First-principles data

Ga1 In1 Sb2 [P1], Cd dopant on an In site (CdIn) (site 1 of 3), 1 in 6 by PBE+D3(BJ) (remark: doubtful: it includes the strain energy of another functional's geometry) -> substitution energy 0.48 eV
Ba1 Cu2 O5 Y1 [P4/mmm], Li dopant on a Cu site (LiCu), 1 in 8 by GGA-PBEsol (remark: doubtful: it includes the strain energy of another functional's geometry) -> substitution energy -1.65 eV
Hf1 O8 Si2 Zr1 [I$\bar{4}$], Ga dopant on a Si site (GaSi) (site 1 of 2), 1 in 4 by GGA-PBE -> substitution energy 4.67 eV
Cu4 Li1 Y1 [F$\bar{4}$3m], Fe dopant on a Cu site (FeCu), 1 in 16 by GGA-PBEsol -> substitution energy 0.79 eV
Al1 N4 Sc2 Y1 [Pmmm], C dopant on a N site (CN) (next to 2 Al and 4 Sc), 1 in 16 by GGA-PBEsol (remark: doubtful: it includes the strain energy of another functional's geometry) -> substitution energy 4.17 eV
S1 Se1 Zr1 [Imma], P dopant on a Se site (PSe), 1 in 8 by GGA-PBE -> substitution energy 2.01 eV
C1 Hf1 N1 Zr1 [P3m1], Mo dopant on a Hf site (MoHf), 1 in 9 by revTPSS (remark: doubtful: it includes the strain energy of another functional's geometry) -> substitution energy 2.18 eV
B2 ScAg [Pm$\bar{3}$m], Mg dopant on an Ag site (MgAg), 1 in 16 by MACE-MPA-0 (machine-learned potential) -> substitution energy 0.58 eV
Ga2 Nb1 O8 Sb1 [Cm], Sn dopant on a Ga site (SnGa) (site 2 of 2), 1 in 8 by PET-OMat-S (machine-learned potential) -> substitution energy 0.72 eV
LiNbO3-type lithium tantalate, Ti dopant on a Ta site (TiTa), 1 in 8 by PET-OMat-S (machine-learned potential) -> substitution energy 1.59 eV
TiSiC2 [P3m1], V substituting for Ti (site 2 of 3), 1 in 9 by GGA-PBEsol -> substitution energy 0.51 eV
Li5CuO2S [P4/mmm], Cl substituting for S, 1 in 4 by GGA-PBE -> substitution energy 0.68 eV